Simulation summary

formula; space group; case; functional; remark; result; experiment
tetragonal LaYSbO2; I4mm, tetragonal; -; r2SCAN meta-GGA; -; "density of states within about 0.2 eV of the Fermi level 0.150 states/eV per atom; Drude plasma energy (mean over directions) 4.390 eV; Drude plasma energy (in the basal plane) 5.374 eV; Drude plasma energy (along c) 0.257 eV; resistivity times mean free path, ρλ (mean over directions) 26.06 10⁻¹⁶ Ω m²; resistivity times mean free path, ρλ (in the basal plane) 17.39 10⁻¹⁶ Ω m²"; -
hexagonal ZrO; -; -0.8% axial strain in the [1-100] direction; LAK; -; "density of states within about 0.2 eV of the Fermi level 0.016 states/eV per atom; energy relative to the unstrained cell 0.660 meV/atom; uniaxial stress, positive in tension -2.423 GPa"; -
rhombohedral In2B3P3As2; R3m, rhombohedral; -; DFT (PBEsol); -; density of states within about 0.2 eV of the Fermi level 0.270 states/eV per atom; -
ZrPt2S2Se4; P3m1; -; rVV10; -; density of states within about 0.2 eV of the Fermi level 0.142 states/eV per atom; -
TaMoW6; Cmmm; -; r2SCAN+SOC; -; density of states within about 0.2 eV of the Fermi level 0.373 states/eV per atom; -
cubic IrPtAl2; Fm-3m, cubic; -; r2SCAN+rVV10; -; "density of states within about 0.2 eV of the Fermi level 0.568 states/eV per atom; mean Fermi velocity 5.336 10⁵ m/s"; -
cubic Nb6RhAu; Pm-3, cubic; -; rSCAN; -; density of states within about 0.2 eV of the Fermi level 0.932 states/eV per atom; -
monoclinic CsRbAuF6; Cm, monoclinic; -; r2SCAN+SOC; doubtful: the average over energy may be far from the value at the Fermi level itself, and can even change the other way; density of states within about 0.2 eV of the Fermi level 0.601 states/eV per atom; -
cubic CoW; Pm-3m, cubic; same cell size and shape as CoFe; SCAN; -; "density of states within about 0.2 eV of the Fermi level 0.663 states/eV per atom; spin polarisation near the Fermi level 15.67 %; largest spin moment on one atom 1.631 μB"; -
hexagonal Zr3Rh2NiGa3; P-62m, hexagonal; -; HSE06 hybrid DFT; -; density of states within about 0.2 eV of the Fermi level 0.308 states/eV per atom; -
GaB4P5; R3m; -; DFT-LDA; -; density of states within about 0.2 eV of the Fermi level 0.102 states/eV per atom; -
hexagonal CoBi; P63/mmc, hexagonal; same cell size and shape as CoSb; DFT (PBEsol); -; "density of states within about 0.2 eV of the Fermi level 0.633 states/eV per atom; mean Fermi velocity 5.206 10⁵ m/s; largest spin moment on one atom 0.000 μB"; -
cubic HfNiRhIn; F-43m, cubic; same cell size and shape as HfRuRhIn; HISS; -; "density of states within about 0.2 eV of the Fermi level 0.509 states/eV per atom; spin polarisation near the Fermi level -16.71 %; largest spin moment on one atom 0.221 μB"; -
trigonal Al4NP2Sb; P3m1, trigonal; -; r2SCAN meta-GGA; -; density of states within about 0.2 eV of the Fermi level 0.088 states/eV per atom; -
monoclinic LiO8; C2, monoclinic; under biaxial strain of -0.8% in the (001) plane; MS2; -; density of states within about 0.2 eV of the Fermi level 0.276 states/eV per atom; -
hcp Pd; P63/mmc, hexagonal; -; DFT (PBEsol); -; "density of states within about 0.2 eV of the Fermi level 2.385 states/eV per atom; shear modulus (Hill average) 45.16 GPa; Young's modulus (Hill average) 126.2 GPa; elastic constant C11 281.3 GPa; elastic constant C12 192.2 GPa; elastic constant C13 148.2 GPa"; "Pd (Fm-3m): Young's modulus = 121 GPa; Pd (fcc, Fm-3m): shear modulus = 43.6 GPa (298 K, annealed)"